| Compound | Symmetry | System | Functional | Remark | Result |
|---|---|---|---|---|---|
| alpha-Al2O3 | R-3c | vacancy of Al, charge +2, spin 3/2, about C1 symmetry, nucleus: Al with 6 O at 1.82 to 2.00 Å, 3.49 Å from the atom with the most spin | DD-PBE0 on HSE06 geometries | a lower, rearranged state exists; the state is in doubt | atomic spin population (Voronoi partitioning) -0.009 electrons |
| rock-salt MgO with 1 Be for Mg in 16 formula units | - | (001) film clamped to the lattice of TiN, space group Cm, pseudocubic axes a ≤ b | PBEsol | the same calculation in r2SCAN+rVV10 missed its lab check; r2SCAN+rVV10 missed a lab check of how strain shifts anatase's soft mode | soft-mode frequency along the a axis 372 cm⁻¹; wavenumber of the soft transverse optical phonon polarised along b 372 cm⁻¹; frequency of the soft mode polarized along c 372 cm⁻¹; Δε<sub>soft</sub>/ε<sub>ion</sub> along a 0.14; ratio of the soft-mode dielectric strength to the ionic permittivity along b 0.14; relative contribution of the soft mode to the lattice dielectric constant along c 0.13 |
| InGaZnO<sub>4</sub> in the amorphous phase | - | O atom (bonded to 1 In, 1 Ga and 2 Zn; 3.55 Å from the defect) at interstitial H (charge -1; as a hydroxyl; nearest metals Ga at 2.5 Å, Ga at 2.5 Å, Ga at 2.8 Å, Ga at 2.9 Å and In at 3.0 Å) | r2SCAN | such values missed their lab check; a learned potential made the glass; metals trap two of the electrons, and in HSE06 such forms are almost never as stable as charge +1; includes a lasting rearrangement of the glass | ¹⁷O quadrupolar coupling constant C_Q -2.58 MHz; electric field gradient asymmetry parameter 0.35 |
| the gas-phase dissociative ionization e⁻ + CrO3 → CrO2⁺ + O + 2 e⁻ | - | - | r2SCAN-D4//ωB97X-D3(BJ) | not checked against measurements | thermodynamic energy threshold E<sub>thr</sub> at 0 K 14.51 eV |
| bare TiN(100) | - | tricarbonyl(2,3-dimethylbutadiene)ruthenium adsorbed on a full inhibitor layer of butylphosphonic acid (bound by BuPO3H2 → PC4H10O3* + ½ H2; 5.6 per nm²), 1.78 nm² cell | r2SCAN+rVV10 | - | minimum molecule–inhibitor H–H distance 2.19 Å; height of the precursor's Ru relative to the undisturbed layer's topmost non-H atom 4.0 Å; Bader charge of the adsorbate -0.01 e |
| the reaction N2H4* → 2 NH2* on Ru(0001) precovered with 1.9 acac per nm² | - | 1.59 nm² cell, acac: acetylacetonate | harmonic transition-state theory on r2SCAN+rVV10//rev-vdW-DF2 | the same calculation in rev-vdW-DF2 missed its lab check on clean surfaces' barriers; any barrier to entering the layer is left out | log10 of the reactive sticking probability at 300 °C, assuming no blocking by the layer 0.0 |
| Si-terminated bare CoSi<sub>2</sub>(111) surface (outermost trilayer Si-Co-Si) | - | surface Co atom (bonded to 7 Si, and to C of the adsorbate; 0.4 Å below the adsorbate-free surface's top heavy atom) beside reacted EtCOOH (split into C3H5O (on Co and Si) and OH (on Si)), coverage 0.91 per nm² | PBEsol ΔSCF on r2SCAN+rVV10 geometries | its lab check passed, but had no case like this; its calibration, in a metal, may not carry over; other products may be lower | Co 2p3/2 core-level binding energy (CLBE, Fermi-level reference, aligned to one measured peak) 778.95 eV |
| LiAg | I4<sub>1</sub>/amd | r2SCAN structure | HSE06 + Boltzmann transport with a constant mean free path | the same calculation in r2SCAN missed its lab check; the lattice has imaginary phonons at 295 K in one or more functionals; the mean Hall coefficient's sign depends on the scattering that is assumed | single-band carrier concentration at 295 K from the absolute value of the mean R<sub>H</sub> 5.30 ×10²² cm⁻³; carrier Hall mobility normalised to a mean free path of 1 nm at 295 K 1.11 cm²/Vs |